Calculated properties

Crystal  Case  Theory  Remark  Result
fluorinated monoclinic HfO2(001) with 7.6 × 10¹⁴ bridging F atoms/cm²  surface O atom (bonded to 2 Hf, and to Hf of the adsorbate; 0.2 Å below the adsorbate-free surface's top heavy atom) beside intact adsorbed HfCl4, coverage 0.95 per nm²  HSE06 ΔSCF on r²SCAN+rVV10 geometries  its lab check passed, but had no case like this; one of several forms of this termination; the surface is metastable, as it has a lower form  core-level O 1s binding energy (from the vacuum level of the adsorbate-free surface, calibrated to one measured line) 536.61 eV; core-level O 1s binding-energy shift (relative to the substrate's own line) 0.13 eV
niobium at the Σ13 (510)[001] symmetric tilt boundary of body-centered cubic Mo  one solute atom per 0.76 nm²  RPBE  only its sign in r2SCAN was checked against measurements  Rice-Wang change in the work of separation per solute atom (negative if embrittling) (solute at its most stable site on either fracture surface) 0.36 eV
aqueous Si-N scission with HF as the etching species (Si(NH2)3-NHSi(CH3)3 cluster for SiCN)  3 further explicit waters, etchant at 1 mol/L, associative path  ωB97M-V/C-PCM//B3LYP-D4  this method missed its lab check; the change with temperature is unreliable; probably overstates the barrier, as another protonated group would leave first; ωB97M-V's Si-N barriers are far below those from measured etch rates  log10 of the Eyring rate per bond in s⁻¹ (80 °C, 1 mol/L of etchant) 5.0
reaction AlH(CH3)2* → Al(CH3)2* + H* on Al-terminated θ-CuAl2(001) precovered with 15.7 Al per nm²  1.46 nm² cell  RPBE//rev-vdW-DF2  this method puts whole depositions too far uphill  reaction energy (each species adsorbed separately) 0.03 eV